Within HSE06, Ca4MgTe5 (space group R-3m) is found to have an electron band mass of 0.37 m0.
NaAlSnPbO6 (space group R3) was studied in TASK, where its electron band mass equals 0.34 m0.